Calculated properties

We ran r2SCAN on IrRhMg2O8 [Cmmm, #65] and found that its PDOS(EF) of rhodium 4d orbitals per eV per atom of Rh is 0.13, its PDOS(EF) of iridium 5d orbitals per eV per atom of Ir is 0.15 and its PDOS(EF) of oxygen 2p orbitals per eV per atom of O is 0.059.
When La2Pd4Al3Sn [P-4m2] is calculated with r2SCAN, the PDOS(EF) of lanthanum 5d orbitals per eV per atom of La is 0.92, the PDOS(EF) of lanthanum 4f orbitals per eV per atom of La is 0.089, the PDOS(EF) of palladium 4d orbitals per eV per atom of Pd is 0.21, the PDOS(EF) of aluminum 3p orbitals per eV per atom of Al is 0.71, the PDOS(EF) of tin 5s orbitals per eV per atom of Sn is 0.022 and the PDOS(EF) of tin 5p orbitals per eV per atom of Sn is 0.36.
We ran r2SCAN on SnFeHf [Cmcm, #63] and found that its PDOS(EF) of hafnium 5d orbitals per eV per atom of Hf is 0.40, its PDOS(EF) of iron 3d orbitals per eV per atom of Fe is 0.94, its PDOS(EF) of tin 5s orbitals per eV per atom of Sn is 0.028 and its PDOS(EF) of tin 5p orbitals per eV per atom of Sn is 0.16.
We ran r2SCAN on Cu4PtPd2 [Immm, #71] and found that its PDOS(EF) of palladium 4d orbitals per eV per atom of Pd is 0.41, its PDOS(EF) of platinum 5d orbitals per eV per atom of Pt is 0.40 and its PDOS(EF) of copper 3d orbitals per eV per atom of Cu is 0.13.